{"compound": "rhombohedral Hf₁₂Li₂₄AsN₂₃", "space_group": "#146", "method": "DFT-r2SCAN", "density [g/cm³]": 7.31, "energy above competing phases [meV/atom]": 67, "cohesive energy [eV/atom]": 5.08}
{"compound": "orthorhombic MoLaB₄", "space_group": "#55", "method": "DFT-r2SCAN", "electronic permittivity by r2SCAN": 28.45}
{"compound": "R-Nb2O5", "space_group": "C2/m", "system": "(001) surface", "method": "DFT-r2SCAN", "surface energy [J/m²]": 0.62}
{"compound": "Sc2NiSi2", "space_group": "C2/m", "system": "(20-1) surface", "method": "DFT-r2SCAN", "work function [eV]": 3.18}
{"compound": "monoclinic RbKNa₂Bi₂Si₂O₁₃C₂", "space_group": "#3", "method": "r2SCAN+rVV10", "volume [Å³ per atom]": 13.8}
{"compound": "trigonal SnSbSe₂S₂(0001)", "space_group": "#164", "method": "r2SCAN+rVV10", "surface energy [J/m²]": 0.14}
{"compound": "monoclinic CoTe₃", "space_group": "#14", "method": "r2SCAN+rVV10", "volume [Å³ per atom]": 23.9}
{"compound": "orthorhombic Sr₂BaO₃", "space_group": "#71", "method": "TASK", "calculated excess of the least direct gap over the band gap in TASK [eV]": 0.02}
{"compound": "monoclinic Zr₅ThC₄N₂", "space_group": "#11", "method": "DFT-r2SCAN", "density [g/cm³]": 7.73, "energy above competing phases [meV/atom]": 56, "cohesive energy [eV/atom]": 7.46, "states at Fermi level [per eV per atom]": 0.22}
{"compound": "hexagonal Ga₂RhZr₆", "space_group": "#189", "system": "neutral missing Ga atom (V_Ga)", "method": "DFT-r2SCAN", "change of the net moment by a vacancy [μB]": 0.00}
{"compound": "trigonal Bi₂CuNi", "space_group": "#164", "method": "DFT-r2SCAN", "density [g/cm³]": 11.05, "energy above competing phases [meV/atom]": 59, "cohesive energy [eV/atom]": 3.22, "states at Fermi level [per eV per atom]": 0.39}
{"compound": "tetragonal SnPb₃Te₄", "space_group": "#123", "method": "r2SCAN+rVV10", "bulk modulus [GPa]": 45}
{"compound": "triclinic Y₇Li₃Ge₂S₈", "space_group": "#1", "method": "HSEsol", "net magnetic moment [μB per atom]": 0.00}
{"compound": "triclinic W₄Te₁₁SeO₄₈(1-10)", "space_group": "#2", "method": "DFT-r2SCAN", "surface energy [J/m²]": 1.11}
{"compound": "orthorhombic GaNaSi₂O₆", "space_group": "#60", "method": "DFT-HSE06", "calculated band gap [eV]": 6.32}
{"compound": "orthorhombic Sc₄C₃", "space_group": "#65", "method": "r2SCAN+rVV10", "formation energy [eV per atom]": -0.53}